DFT (r2SCAN) gives Hg₅S₃Se₂ [Cm] a mean distance from the Hg site to its 4 nearest neighbours of 2.616 Å.
DFT (r2SCAN) predicts that Hg₂SiGe₂ [Cm] has a mean distance from the Hg site to its 4 nearest neighbours of 2.804 Å.
hybrid DFT (HSE06) predicts that Hg4SnTe4Se [Cm] has a mean distance from the Hg site to its 4 nearest neighbours of 2.823 Å.
hybrid DFT (HSE06) gives Hg3Zn4Te7 [Cm] a mean distance from the Hg site to its 4 nearest neighbours of 2.826 Å.
hybrid DFT (HSE06) predicts that Be₂ZnHg₅S₈ [C2] has a mean distance from the Hg site to its 4 nearest neighbours of 2.557 Å.
DFT (r2SCAN) gives Hg2MgZn3S6 [Pm] a mean distance from the Hg site to its 4 nearest neighbours of 2.532 Å.
DFT (PBEsol) predicts that Cd4Hg6TeS3Se6 [Pm] has a mean distance from the Hg site to its 4 nearest neighbours of 2.648 Å.
rev-vdW-DF2 gives HgN6 [P21/c] a mean distance from the Hg site to its 4 nearest neighbours of 2.371 Å.
hybrid DFT (HSE06) predicts that Hg₃Zn₂CdS₃Se₃ [Cm] has a mean distance from the Hg site to its 4 nearest neighbours of 2.604 Å.
DFT (PBEsol) predicts that Hg₂Zn₂Se₃Te [C2] has a mean distance from the Hg site to its 4 nearest neighbours of 2.699 Å.
DFT (r2SCAN) predicts that Hg6S5Te [C2] has a mean distance from the Hg site to its 4 nearest neighbours of 2.616 Å.
DFT (r2SCAN) predicts that Hg5ZnS4TeSe [Pm] has a mean distance from the Hg site to its 4 nearest neighbours of 2.626 Å.